Within DFT-r2SCAN, LaPtCuSn2 in P4/nmm is found to have a 3d orbital population per Cu atom (occupied states) of 9.7, a centroid of the occupied Cu 3d PDOS (E_F = 0) of -3.18 eV, a 5s orbital population per Sn atom (occupied states) of 1.4, a centroid of the occupied Sn 5s PDOS (E_F = 0) of -7.83 eV, a 5p orbital population per Sn atom (occupied states) of 2.9 and a centroid of the occupied Sn 5p PDOS (E_F = 0) of -3.13 eV.
K4AmNb5O15 in C2/m was studied in DFT-r2SCAN, where its 3p orbital population per K atom (occupied states) equals 5.9, its centroid of the occupied K 3p PDOS (E_F = 0) equals -13.87 eV, its 6d orbital population per Am atom (occupied states) equals 0.8, its centroid of the occupied Am 6d PDOS (E_F = 0) equals -5.40 eV, its 5f orbital population per Am atom (occupied states) equals 6.7 and its centroid of the occupied Am 5f PDOS (E_F = 0) equals -0.28 eV.
NiRuIn2 in P4/mmm was studied in DFT-r2SCAN, where its 5p orbital population per In atom (occupied states) equals 2.1 and its centroid of the occupied In 5p PDOS (E_F = 0) equals -4.20 eV.
Within DFT-r2SCAN, LiSrTa2O6F in Imma is found to have a 5d orbital population per Ta atom (occupied states) of 2.3, a normalized first moment of the occupied Ta 5d projected density of states about the VBM of -3.58 eV, a 2p orbital population per O atom (occupied states) of 5.0, a normalized first moment of the occupied O 2p projected density of states about the VBM of -2.15 eV, a 2p orbital population per F atom (occupied states) of 5.8 and a normalized first moment of the occupied F 2p projected density of states about the VBM of -3.06 eV.
GaSn2Sb in I-42d was studied in r2SCAN+rVV10, where its 4s orbital population per Ga atom (occupied states) equals 1.1, its centroid of the occupied Ga 4s PDOS (E_F = 0) equals -7.05 eV, its 4p orbital population per Ga atom (occupied states) equals 2.2, its centroid of the occupied Ga 4p PDOS (E_F = 0) equals -3.31 eV, its 5s orbital population per Sn atom (occupied states) equals 1.3 and its centroid of the occupied Sn 5s PDOS (E_F = 0) equals -7.83 eV.
Within DFT-r2SCAN, ordered Mg0.25Zn0.75F2 in Cm is found to have a 3d orbital population per Zn atom (occupied states) of 10, a normalized first moment of the occupied Zn 3d projected density of states about the VBM of -2.97 eV, a 2p orbital population per F atom (occupied states) of 5.8 and a normalized first moment of the occupied F 2p projected density of states about the VBM of -2.69 eV.
TlCoSbCl6 in P312 was studied in r2SCAN+U+rVV10, where its 6s orbital population per Tl atom (occupied states) equals 2.0, its normalized first moment of the occupied Tl 6s projected density of states about the VBM equals -3.30 eV, its 6p orbital population per Tl atom (occupied states) equals 0.7, its 3d orbital population per Co atom (occupied states) equals 7.2, its normalized first moment of the occupied Co 3d projected density of states about the VBM equals -3.69 eV and its 5s orbital population per Sb atom (occupied states) equals 2.0.
Pt7InB2 in C222 was studied in DFT-r2SCAN, where its 5d orbital population per Pt atom (occupied states) equals 8.9, its centroid of the occupied Pt 5d PDOS (E_F = 0) equals -3.44 eV, its 5s orbital population per In atom (occupied states) equals 1.1, its centroid of the occupied In 5s PDOS (E_F = 0) equals -6.78 eV, its 5p orbital population per In atom (occupied states) equals 2.1 and its centroid of the occupied In 5p PDOS (E_F = 0) equals -4.64 eV.
Within DFT-r2SCAN, SrMgRh4 in F-43m is found to have a 4d orbital population per Rh atom (occupied states) of 8.4 and a centroid of the occupied Rh 4d PDOS (E_F = 0) of -2.16 eV.
Within r2SCAN+U, CrTiV2O6 in R3 is found to have a 2p orbital population per O atom (occupied states) of 5.0 and a normalized first moment of the occupied O 2p projected density of states about the VBM of -5.11 eV.
Within r2SCAN+rVV10, FeSb2Se4 in C2/m is found to have a 3d orbital population per Fe atom (occupied states) of 6.4, a normalized first moment of the occupied Fe 3d projected density of states about the VBM of -3.06 eV, a 5s orbital population per Sb atom (occupied states) of 1.9, a normalized first moment of the occupied Sb 5s projected density of states about the VBM of -9.03 eV, a 5p orbital population per Sb atom (occupied states) of 2.5 and a 4p orbital population per Se atom (occupied states) of 4.6.
Within DFT-r2SCAN, AgHg2F6 in P42/mnm is found to have a 4d orbital population per Ag atom (occupied states) of 9.3, a normalized first moment of the occupied Ag 4d projected density of states about the VBM of -2.22 eV, a 5d orbital population per Hg atom (occupied states) of 9.9, a normalized first moment of the occupied Hg 5d projected density of states about the VBM of -4.32 eV, a 2p orbital population per F atom (occupied states) of 5.7 and a normalized first moment of the occupied F 2p projected density of states about the VBM of -3.12 eV.
Within DFT-r2SCAN, HfPt9In2 in P4/mmm is found to have a 5d orbital population per Hf atom (occupied states) of 2.9, a centroid of the occupied Hf 5d PDOS (E_F = 0) of -3.75 eV, a 5d orbital population per Pt atom (occupied states) of 9.0, a centroid of the occupied Pt 5d PDOS (E_F = 0) of -3.28 eV, a 5s orbital population per In atom (occupied states) of 1.2 and a centroid of the occupied In 5s PDOS (E_F = 0) of -6.27 eV.
Within DFT-r2SCAN, Sc3Pt4Zn4 in Immm is found to have a 3d orbital population per Sc atom (occupied states) of 1.8, a centroid of the occupied Sc 3d PDOS (E_F = 0) of -2.57 eV, a 5d orbital population per Pt atom (occupied states) of 9.2, a centroid of the occupied Pt 5d PDOS (E_F = 0) of -3.55 eV, a 3d orbital population per Zn atom (occupied states) of 10 and a centroid of the occupied Zn 3d PDOS (E_F = 0) of -7.40 eV.
Within r2SCAN+U, CsFe(SO4)2 in P-3 is found to have a 2p orbital population per O atom (occupied states) of 4.9 and a normalized first moment of the occupied O 2p projected density of states about the VBM of -2.80 eV.
Within DFT-r2SCAN, FeNiAs in Pm is found to have a 4p orbital population per As atom (occupied states) of 4.0 and a centroid of the occupied As 4p PDOS (E_F = 0) of -5.28 eV.
Ca2PtSi3 in Fmmm was studied in DFT-r2SCAN, where its 5d orbital population per Pt atom (occupied states) equals 9.2, its centroid of the occupied Pt 5d PDOS (E_F = 0) equals -3.58 eV, its 3p orbital population per Si atom (occupied states) equals 3.3 and its centroid of the occupied Si 3p PDOS (E_F = 0) equals -3.06 eV.
Hf4C3As in P63/mmc was studied in DFT-r2SCAN, where its 5d orbital population per Hf atom (occupied states) equals 2.8, its 2p orbital population per C atom (occupied states) equals 3.4, its centroid of the occupied C 2p PDOS (E_F = 0) equals -3.40 eV, its 4s orbital population per As atom (occupied states) equals 1.5, its centroid of the occupied As 4s PDOS (E_F = 0) equals -11.44 eV and its 4p orbital population per As atom (occupied states) equals 3.7.
Within r2SCAN+U, Na2NpVO6 in C2/m is found to have a 2p orbital population per O atom (occupied states) of 4.7 and a normalized first moment of the occupied O 2p projected density of states about the VBM of -3.08 eV.
Within DFT-r2SCAN, CuZn15 in P-6m2 is found to have a 3d orbital population per Cu atom (occupied states) of 9.8, a centroid of the occupied Cu 3d PDOS (E_F = 0) of -3.68 eV, a 3d orbital population per Zn atom (occupied states) of 10 and a centroid of the occupied Zn 3d PDOS (E_F = 0) of -8.20 eV.
CaSe4Br6 in P-1 was studied in r2SCAN+rVV10, where its 4p orbital population per Se atom (occupied states) equals 3.7, its 4p orbital population per Br atom (occupied states) equals 5.4 and its normalized first moment of the occupied Br 4p projected density of states about the VBM equals -1.58 eV.
ordered Sr0.5Ca0.5GaSn in P63/mmc was studied in DFT-r2SCAN, where its 5p orbital population per Sn atom (occupied states) equals 3.3 and its centroid of the occupied Sn 5p PDOS (E_F = 0) equals -2.76 eV.
C8H12BrN3O3S in P21 was studied in r2SCAN+rVV10, where its 2p orbital population per C atom (occupied states) equals 2.5, its normalized first moment of the occupied C 2p projected density of states about the VBM equals -6.06 eV, its 1s orbital population per H atom (occupied states) equals 0.6, its normalized first moment of the occupied H 1s projected density of states about the VBM equals -6.44 eV, its 2p orbital population per O atom (occupied states) equals 4.6 and its normalized first moment of the occupied O 2p projected density of states about the VBM equals -4.08 eV.
EuCm3(PO4)4 in Cm was studied in DFT-r2SCAN, where its per-atom curium 5f orbital population (occupied states) equals 7.1, its occupied Cm 5f band center relative to the VBM equals -0.51 eV, its 3p orbital population per P atom (occupied states) equals 1.0, its normalized first moment of the occupied P 3p projected density of states about the VBM equals -5.55 eV, its 2p orbital population per O atom (occupied states) equals 4.9 and its normalized first moment of the occupied O 2p projected density of states about the VBM equals -3.13 eV.